Computed values

Calculations on rhenium on the hafnium site (ReHf) in baddeleyite-type hafnium oxide (net spin moment: 1 μB for charge -4, 0 μB for charge -5) with r²SCAN (remark: an unsure charge correction; this method missed its lab check) yield a (4-/5-) CTL above the VBM of 4.26 eV and a (4-/5-) CTL below the CBM of 0.32 eV.
With DD-RSH-CAM, we obtain for cadmium on the gallium site (CdGa) in rhombohedral indium gallium zinc oxide (ZnInGaO4) (R3m, No. 160) (remark: a lower state may be missing; the host's gap may be too wide; this method missed its lab check) a (0/1-) CTL above the VBM of 2.00 eV and a (0/1-) CTL below the CBM of 2.47 eV.
With HSE, we obtain for a nitrogen interstitial (N_i) in 3C-silicon carbide (F-43m, No. 216) (minimum-energy configuration at every charge state) (remark: the spin is unsure; not checked against measurements) a (2+/1+) CTL above the VBM of 0.37 eV, a d(E_T − E_V)/dp, +2/+1 level of 1 meV/GPa and a shift per unit pressure of the (+2/+1) trap depth measured from the conduction band edge, E_C − E_T of -4 meV/GPa.
Calculations on Pd on Si's site in beta-Si3N4 (P63/m) (net spin 2 μB at charge 0 and 3 μB at charge -1) with DD-r²SCAN (remark: the spin is unsure) yield a (0/1-) CTL above the VBM of 1.72 eV and a (0/1-) CTL below the CBM of 5.23 eV.
With HSE, we obtain for a tungsten interstitial (W_i) in wurtzite aluminum nitride (remark: a lower state may be missing; the guest may have taken a host atom's site; spin-orbit coupling matters here, and is left out; less sure for a partly filled d or f shell; the host's gap may be too narrow; this method missed its lab check) a (4+/3+) CTL above the VBM of 1.07 eV and a (4+/3+) CTL below the CBM of 4.53 eV.
With G0W0@r²SCAN + r²SCAN+rVV10 relaxation energies, we obtain for nickel on the tungsten site (NiW) in 2H-tungsten diselenide (remark: less sure for a partly filled d or f shell; a charge may not be stable; not converged with the cell's size; not checked against measurements) a (1-/2-) CTL above the VBM of 1.35 eV.
With r²SCAN with HSE06 band edges, we obtain for a fluorine interstitial (F_i) in alpha-gallium oxide (remark: a lower state may be missing; the host's gap may be too narrow; the carriers probably lie mostly on the host's atoms) a (1+/1-) CTL above the VBM of 2.35 eV and a (1+/1-) CTL below the CBM of 2.28 eV.
Calculations on Se-site CO substitutional in a freestanding trigonal-prismatic (2H) MoSe2 monolayer with r²SCAN+rVV10 with spin–orbit coupling (remark: such values missed their lab check) yield a (1-/2-) CTL above the VBM of 2.00 eV, a (1-/2-) CTL below the CBM of -0.54 eV and an ε(-1/-2) − E_vac of -3.48 eV.
Calculations on nitrogen on a lattice site adjacent to boron on a lattice site (NSi–BSi) in c-silicon (minimum-energy configuration at every charge state) with HSE yield a (0/1-) CTL above the VBM of 0.96 eV, a d(E_T − E_V)/dp, 0/-1 level of -11 meV/GPa and a shift per unit pressure of the (0/-1) trap depth measured from the conduction band edge, E_C − E_T of -6 meV/GPa.
Calculations on W-substitutional La in freestanding ML 2H-WS2 with dielectric-dependent range-separated hybrid r²SCAN (remark: such values missed their lab check) yield a (1-/2-) CTL above the VBM of 2.35 eV, a (1-/2-) CTL below the CBM of 0.57 eV and an ε(-1/-2) − E_vac of -4.08 eV.